With transition-state theory on HSE06-D3(BJ)//r2SCAN+rVV10, we obtain for MoO2Cl2 adsorbed on a full inhibitor layer of bis(dimethylamino)dimethylsilane (bound by SiMe2(NMe2)2 + H* → SiC4H12N* + C2H7N; 3.1 per nm²), less one molecule per cell, on amorphous Ta2O5 with 4.7 OH per nm² (1.27 nm² cell, gas at 10 Pa) (remark: not checked against measurements; a better pose may have been missed; one patch of a glass that a learned potential made; the slab has a lower form; with estimated vibrations) a base-10 logarithm of the equilibrium fractional coverage of the intact adsorbate at 400 °C, without reactions of -9.1.